When Hf₂TiNiSi₄ (Pm) is calculated with DFT-r2SCAN, the shortest Ni–neighbor distance in the first coordination shell is 2.241 Å and the largest Ni–ligand distance in the first coordination shell is 2.283 Å. We ran DFT-PBEsol on NiAuSn₆Bi₂ (C2) and found that its shortest Ni–neighbor distance in the first coordination shell is 2.666 Å and its largest Ni–ligand distance in the first coordination shell is 2.770 Å.